Simulation summary

1. AlInSb2 [Amm2]: PET-OMAD-S (machine-learned potential) (remark: doubtful: the cell and its end members may not have kept one structure) energy relative to the composition-weighted average of InSb and AlSb in their Cmcm forms 21.69 meV per atom